Simulation summary

Task: estimate the rev-vdW-DF2 result for the band of the antisymmetric deformation of SnH3 bonded to Si (2 modes per cell) at the reacting site after the step SnH4(g) → SnH3* + H* (at an adatom and the nearest rest atom (bare Si and bare Si)) on clean Si(111)-2×2 with adatoms (supercell cross-section 1.5 nm²) (remark: not checked against measurements; the product may have lower forms).
Answer: absolute IR intensity A per cell (E-field perpendicular to the surface) 0.1 km/mol

Q: What does GGA-PBEsol give for the band of the torsion of OH bonded to Si (one mode per cell) at the reacting site after the step O-H* + SiH3(NiPr2) → O-SiH3* + HNiPr2 on amorphous SiO2 with 4.1 OH per nm² (1.5 nm² cell) (remark: not checked against measurements; one small patch, and a learned potential made the glass; the product may have lower forms; less sure, as it couples to atoms that were held)?
A: The absolute IR intensity A per cell (E-field perpendicular to the surface) is 4.0 km/mol.

Q: What does rev-vdW-DF2 give for the band of the symmetric N-C stretch of CH3 bonded to N (mixed with the rock of CH3 bonded to N; 3 modes per cell) at the reacting site after the step Ge-H* + Hf(NMe2)4 → Ge-Hf(NMe2)3* + HNMe2 on H-terminated Ge(100)-(2×1) (one H per dimer atom) (supercell cross-section 1.3 nm²) (remark: not checked against measurements; the product may have lower forms)?
A: The absolute IR intensity A per cell (E-field perpendicular to the surface) is 17 km/mol.

Task: estimate the rev-vdW-DF2 result for the band of the N-H stretch of weakly hydrogen-bonded NH bonded to Hf and Si (one mode per cell) at the reacting site after the step N-H* + Hf(NMe2)4 → N-Hf(NMe2)3* + HNMe2 on β-Si$_3$N$_4$(0001) with 6.0 NH$_2$/nm² and 6.0 NH/nm² (supercell cross-section 1.5 nm²) (remark: not checked against measurements; the product may have lower forms).
Answer: absolute IR intensity A per cell (E-field perpendicular to the surface) 5.0 km/mol

Q: What does GGA-PBEsol give for the band of the bend of OH bonded to Hf and Zn (the higher in wavenumber of 2 such; one mode per cell) at the reacting site after the step O-H* + ZnEt2 → O-ZnEt* + C2H6 on hydroxylated monoclinic HfO$_2$($\bar{1}$11) slab carrying 2.3 bridging and 2.3 terminal OH groups per square nanometer (supercell cross-section 1.3 nm²) (remark: not checked against measurements; the product may have lower forms)?
A: The absolute IR intensity A per cell (E-field perpendicular to the surface) is 43 km/mol.

Q: What does GGA-PBEsol give for the band of the O-H stretch of OH bonded to two Al (the highest in wavenumber of 3 such; one mode per cell) on amorphous Al$_2$O$_3$ with a surface OH density of 7.2 nm⁻² (supercell cross-section 1.1 nm²) (remark: not checked against measurements; one small patch, and a learned potential made the glass; rough, from few k-points)?
A: The infrared band strength per cell, summed over the two in-plane axes is 26 km/mol.